Computed values

[PET-MAD-S 1.6 (machine-learned potential)] CsAuF6 (R-3m), (11-20) surface, 4.0 Å film: surface energy γ = 0.1 J/m2
[DFT-PBEsol] A-type Y2O3 (P-3m1), Bi substituting for Y, 1 in 12: calculated maximum gap around the Fermi energy = 3.514 eV, calculated HOMO-LUMO energy gap ΔE_HL = 3.514 eV; vs measured: undoped Y2O3 (Ia-3): band gap 5.5 eV
[DFT-HSE06] Mg₂CaAsSb (P3m1, No. 156), neutral Ca_Mg defect (4-fold site), pure-element reservoirs, 45-atom supercell (remark: doubtful: it includes the strain energy of another functional's geometry): formation energy = -0.1 eV
[DFT-HSE06] GaAcF₆(112̄0) surface (R3̄m, No. 166), 10.7 Å slab: mean NN distance = 1.981 angstrom, film thickness (nucleus to nucleus) = 9.700 angstrom, min. internuclear distance = 1.870 angstrom